Rh2 Sc3 Y4 [C2/m] by r²SCAN -> worst-axis resistivity scaling figure of merit ρ0 × λ 43.8 ×10⁻¹⁶ Ω m², transport spin polarisation -9 %
Al6 Ca2 Pd1 [P-3m1] by r²SCAN -> worst-axis resistivity scaling figure of merit ρ0 × λ 15.9 ×10⁻¹⁶ Ω m²
Nb1 O12 Sc6 [R-3] by r²SCAN -> worst-axis resistivity scaling figure of merit ρ0 × λ 68.8 ×10⁻¹⁶ Ω m², transport spin polarisation -98 %
B10 Ca2 Rh1 [Pbam] by r²SCAN -> worst-axis resistivity scaling figure of merit ρ0 × λ 51.2 ×10⁻¹⁶ Ω m²